{"compound": "InGaZnO4 with an amorphous structure", "system": "Ga atom (bonded to 4 O; 3.22 Å from the defect) at interstitial H (charge -1; as a hydroxyl; nearest metals Ga at 2.4 Å, Ga at 2.5 Å, Zn at 2.8 Å, Ga at 2.9 Å and Ga at 3.1 Å)", "method": "HSE06 on r²SCAN geometries", "remark": "such values missed their lab check; a learned potential made the glass; metals trap two of the electrons, and in HSE06 such forms are almost never as stable as charge +1", "⁷¹Ga C_Q [MHz]": 11.0}